Calculated properties

We ran r2SCAN on PBEsol geometries on random substitution of aluminum by gallium in scandium trialuminide (Al₃Sc) in Pm3̄m (Al-site fraction 33%, overall site fraction 25.0/100) and found that its approximate relative contribution of scandium to the PDOS at E_F is 57 %, its approximate relative contribution of aluminum to the PDOS at E_F is 16 % and its approximate relative contribution of gallium to the PDOS at E_F is 26 %.
When random substitution of aluminum by ruthenium in aluminum (Al) in Fm3̄m (concentration of 2.9 per 100 host sites) is calculated with r2SCAN on PBEsol geometries, the approximate relative contribution of aluminum to the PDOS at E_F is 78 % and the approximate relative contribution of ruthenium to the PDOS at E_F is 22 %.
When randomly placed Sb atoms on Mo sites in Mo in Im-3m (3.0 per 100 lattice sites) is calculated with r2SCAN on PBEsol geometries, the approximate relative contribution of molybdenum to the PDOS at E_F is 99 % and the approximate relative contribution of antimony to the PDOS at E_F is 1 %.